DFT results

r²SCAN predicts that an O atom (of a hydroxyl; neighbours In at 2.12 Å (which has 5 O), Zn at 2.19 Å (5 O), In at 2.32 Å (5 O); H at 0.967 Å; 0.97 Å from the defect) at interstitial H (charge -1; as a hydroxyl; nearest metals Zn at 2.4 Å, In at 2.7 Å, Zn at 2.8 Å, In at 2.9 Å and In at 2.9 Å) in underdense amorphous InGaZnO4 of density 5.24 g/cm³ (remark: such values missed their lab check; a learned potential made the glass; it may ionize in a larger cell; metals trap two of the electrons, and in HSE06 such forms are almost never as stable as charge +1) has a ¹⁷O quadrupole coupling constant (C_Q) of -6.66 MHz and an asymmetry parameter η of the electric field gradient tensor of 0.60.